Simulation summary

formula & symmetry & system & theory & remark & result \\
\hline
Lu2Ir2O7 pyrochlore & - & substitutional P impurity at the O site (next to 4 Lu), 1 out of 28 & hybrid DFT (HSE06) & doubtful: the cells may be in different spin or electronic states, so their differences needn't come from the stated change & density of states within about 0.4 eV of the Fermi level 0.173 states/eV per atom \\
4Hb-tantalum(IV) selenide & P6_3/mmc, #194 & - & DFT (LDA) & - & density of states within about 0.4 eV of the Fermi level 0.583 states/eV per atom \\
Ti10Ge7 & P-31m, #162 & substitutional Mn impurity at the Ti site (site 2 of 3), 1 out of 20 & DFT-PBEsol & - & density of states within about 0.4 eV of the Fermi level 0.708 states/eV per atom; spin polarisation near the Fermi level 2.73 %; net spin moment of the cell 1.472 μB; largest spin moment on one atom 1.735 μB \\
Ta3RuSe8 & Cm, #8 & substitutional As impurity at the Se site (site 2 of 4), 1 out of 16 & r2SCAN+rVV10 & - & density of states within about 0.4 eV of the Fermi level 0.410 states/eV per atom \\